| compound | functional | result |
|---|---|---|
| PtSn2(111)/GaAs(110) stack, fit 3 | r2SCAN+rVV10 | shortest film–substrate distance 2.58 Å; interface dipole barrier -0.428 eV |
| Cr2AlC(10-10)/RbTmO2(10-14) stack | r2SCAN+rVV10 | shortest film–substrate distance 1.80 Å; interface dipole barrier 3.09 eV |
| R-3m Bi3Se4(0001) on Fm-3m CaF2(111) | r2SCAN+rVV10 | shortest film–substrate distance 3.10 Å; interface dipole barrier 0.00117 eV |
| Al(111)/BaAgSb(0001) stack | r2SCAN+rVV10 | shortest film–substrate distance 3.35 Å; interface dipole barrier 2.54 eV |
| P-6m2 TaN(10-10) on R-3 Ba2BiSbO6(11-20) | r2SCAN+rVV10 | shortest film–substrate distance 1.80 Å; interface dipole barrier 1.76 eV |
| P-421c Pd4Se(001) on Pm-3m LaAlO3(110), fit 3 | r2SCAN+rVV10 | shortest film–substrate distance 2.04 Å; interface dipole barrier 0.373 eV |
| Au(110)/CdSiAs2(101) stack | r2SCAN+rVV10 | shortest film–substrate distance 2.32 Å; interface dipole barrier 0.377 eV |
| MnPt(001)/ZnGa2Se4(001) stack, fit 2 | r2SCAN+rVV10 | shortest film–substrate distance 2.42 Å |
| YMg(110)/Ga2AsP(100) [zincblende (110)] stack | r2SCAN+rVV10 | shortest film–substrate distance 2.72 Å; interface dipole barrier -0.771 eV |
| Mo(110)/CuGaSe2(110) stack, fit 2 | r2SCAN+rVV10 | shortest film–substrate distance 2.52 Å; interface dipole barrier 0.205 eV |
| KSnAs(10-10)/AlP(100) stack | r2SCAN+rVV10 | shortest film–substrate distance 2.54 Å; interface dipole barrier -2.39 eV |
| Ag(111)/AlPO4(0001) stack | r2SCAN+rVV10 | shortest film–substrate distance 2.27 Å; interface dipole barrier -2.12 eV |